Computed values

PBEsol predicts that an iron-for-cobalt substitution in MoRuCoAl9 (R3, no. 146) (1 in every 4 substituted) has a ΔE_sub of 0.23 eV.

PBEsol gives a cobalt-for-nickel substitution (next to 8 Ni and 4 Pt) in FePt3Ni12 (Fmmm, no. 69) (1 in every 24 substituted) a ΔE_sub of 0.03 eV.

r²SCAN+rVV10 gives Te substituting for In in YInO3 (P63cm) (1 in 6) a ΔE_sub of 3.91 eV.

PBEsol predicts that Br substituting for S in CsLiFeS2 (Cmme) (1 in 12) has a ΔE_sub of 0.27 eV.

HSE06 gives a bismuth-for-germanium substitution (next to 5 Ge, 2 Ta and 3 W) in Ta2WGe6 (C222, no. 21) (1 in every 24 substituted) (remark: doubtful: it includes the strain energy of another functional's geometry) a ΔE_sub of 2.54 eV.

HSE06 gives an indium-for-gallium substitution (site 2 of 3) in Ca2Zn3Ga4Si (C222, no. 21) (1 in every 12 substituted) a ΔE_sub of 0.22 eV.

PBEsol predicts that a palladium-for-nickel substitution (site 3 of 3) in MoNi5 (Cmmm, no. 65) (1 in every 30 substituted) has a ΔE_sub of 0.14 eV.

r²SCAN predicts that Ge substituting for Sn in Cu2HgSnS4 (I-42m) (1 in 4) has a ΔE_sub of 0.12 eV.

r²SCAN predicts that a copper-for-manganese substitution in MnFe3Co3Pt (P4mm, no. 99) (1 in every 4 substituted) (remark: not the ground state; doubtful: it includes the strain energy of another functional's geometry) has a ΔE_sub of 0.52 eV.

PBEsol predicts that an yttrium-for-zinc substitution (site 4 of 5) in CdZn5O6 (Pm, no. 6) (1 in every 10 substituted) has a ΔE_sub of -3.65 eV.

r²SCAN+rVV10 gives a silicon-for-aluminum substitution in HfNb2Al2 (P4/mbm, no. 127) (1 in every 12 substituted) a ΔE_sub of -1.40 eV.

TM predicts that a substitutional iridium impurity (site 2 of 2) in 4H-germanium (1 in every 32 substituted) (remark: doubtful: it includes the strain energy of another functional's geometry) has a ΔE_sub of 1.19 eV.